First-principles data

compound & space group & system & functional & result \\
\hline
BeNaAgSiSe$_4$ & No. 82 & -2.4% uniaxial deformation along [110] & MACE-MPA-0+D3(BJ) (machine-learned potential) & energy relative to the unstrained structure -0.790 meV atom⁻¹; uniaxial stress (tension positive) 0.132 GPa \\
K$_2$CaH$_3$F & No. 71 & under biaxial strain of +1% in the (001) plane, other dimensions fixed & DFT-LDA & energy relative to the unstrained structure 0.948 meV atom⁻¹; mean in-plane stress σ$_∥$ (positive = tensile) 0.838 GPa \\
Si$_2$CSn & No. 42 & biaxial ε$_∥$ = -1.5%, (010) plane & r2SCAN meta-GGA & energy relative to the unstrained structure 6.023 meV atom⁻¹; mean in-plane stress σ$_∥$ (positive = tensile) -3.526 GPa \\
Pb$_5$S$_2$Se$_2$Te & No. 160 & -1% uniaxial deformation along [0001] & GGA-PBEsol & energy relative to the unstrained structure 0.410 meV atom⁻¹; uniaxial stress (tension positive) -0.461 GPa \\